DFT results

Formula & Symmetry & Functional & Elastic Debye temperature [K] \\
\hline
InAl$_4$P$_4$Sb & No. 160 & DFT (PBEsol) & 389.2 \\